Computed values

transition-state theory on rev-vdW-DF2//r²SCAN+rVV10 (no better than guessing on published processes) run on bare TiC(100) versus methylated amorphous SiO2 (a model of SiOCH), with 2.8 Si-CH3 and 1.4 OH per nm², initial uptake of bis(ethylcyclopentadienyl)ruthenium with no inhibitor, precursor at 10 Pa (remark: this method missed its lab check on sticking probabilities; first steps on ideal surfaces, not a film's selectivity; one patch of a glass that a learned potential made; the limits are for a further step that takes 1 s or no time; the slab may have a lower form; this approach missed its lab check on selectivity; uptake on SiOCH may be too high) finished: lower limit of log10 of the uptake rate on TiC(100) over that on SiOCH (150 °C) = 5.3, lower limit of log10 of the uptake rate on TiC(100) over that on SiOCH (250 °C) = 5.6, lower limit of log10 of the uptake rate on TiC(100) over that on SiOCH (350 °C) = 4.0, upper limit of log10 of the uptake rate on TiC(100) over that on SiOCH (150 °C) = 15.4, upper limit of log10 of the uptake rate on TiC(100) over that on SiOCH (250 °C) = 11.4, upper limit of log10 of the uptake rate on TiC(100) over that on SiOCH (350 °C) = 8.9